Calculated properties

We ran r²SCAN on La,Ti-codoped polar orthorhombic (Pca2_1) ZrO2 with La on 6.25% and Ti on 3.12% of the cation sites and compensating vacancies on 1.56% of the O sites (stress-free, Zr29La2TiO63 SQS supercell, one configuration) (remark: not checked against measurements) and found that its Hill-averaged bulk modulus is 169 GPa and its modulus of rigidity (Hill average) is 88 GPa.
We ran ωB97M-V//ωB97X-D3(BJ) on the gas-phase dissociative electron attachment e⁻ + AuCl(PMe3) → Au(PMe3) + Cl⁻ (remark: not checked against measurements) and found that its 0 K thermochemical threshold energy is 1.13 eV.